| crystal | space group | method | volume magnetization μ0M [T] |
|---|---|---|---|
| NaNpS2 | R-3m, No. 166 | r²SCAN | 0.48 |